Calculated properties

Compound	Theory	Remark	Activation barrier from reactants adsorbed at infinite separation [eV]
conversion of adsorbed CHCHCO and adsorbed oxygen into adsorbed CCHCO and adsorbed OH on Ru(0001)	RPBE//rev-vdW-DF2	-	1.54
conversion of adsorbed CH₃OH and adsorbed iodine into adsorbed CH₃O and adsorbed HI on Mo(110)	optB88-vdW//rev-vdW-DF2	the same calculation in rev-vdW-DF2 missed its lab check	1.24